## ScTa4N5 [R-3m]
r2SCAN results
density: 13.11 g/cm³
energy above competing phases: 76 meV/atom
cohesive energy: 7.47 eV/atom
states at Fermi level: 0.10 per eV per atom

## HgGdNaF₆ [P3]
r2SCAN results
density: 7.22 g/cm³
energy above competing phases: -4 meV/atom
cohesive energy: 4.38 eV/atom

## Ir₃Mn₂ [I4/mmm]
r2SCAN results
density: 16.62 g/cm³
energy above competing phases: 28 meV/atom
cohesive energy: 5.92 eV/atom
states at Fermi level: 0.68 per eV per atom

## CoMnO₄H [Pm]
r2SCAN results
density: 5.40 g/cm³
energy above competing phases: 31 meV/atom
cohesive energy: 4.63 eV/atom